Computed values

r²SCAN+D3(BJ) gives TiHf₄SSe₉ [P3m1, #156] (remark: doubtful: the gap is so narrow that the bands may be inverted) a mean electron effective mass of 0.37 m_e.
r2SCAN meta-GGA gives delafossite AgInO2 [R-3m] (-3% biaxial strain in the (11-20) plane, other dimensions held) a mean electron effective mass of 0.36 m_e.
vdW-DF3-opt2 predicts that Al6Si5 [R-3c] (at 5 GPa) has a mean electron effective mass of 0.23 m_e.
DFT (PBEsol) predicts that Sc₃Ga₂N₅ [C2/m, #12] (+2% biaxial strain in the (010) plane) (remark: doubtful) has a mean electron effective mass of 0.43 m_e.